Calculated properties

At the r2SCAN level, an O atom (bonded to 2 In and 1 Zn; 3.01 Å from the defect) at an O vacancy holding one H (charge -1; as H on metal; the missing O was bonded to 2 In and 1 Ga; nearest metals Ga at 1.6 Å, In at 2.1 Å, In at 2.7 Å, Ga at 3.5 Å and Ga at 3.6 Å) in InGaZnO4 (amorphous, quench rate = 270 K/ps) (remark: not checked against measurements; a learned potential made the glass; it may ionize in a larger cell; metals trap two of the electrons, and in HSE06 such forms are almost never as stable as charge +1; without the cell's charged background, about 0.2 eV higher per unit of positive charge; with the core hole its sign may differ) shows an initial-state O 1s binding-energy shift (relative to its element's mean in the defect-free film) of -0.46 eV and an initial-state O 1s binding-energy shift (relative to the same atom without the defect) of -0.08 eV.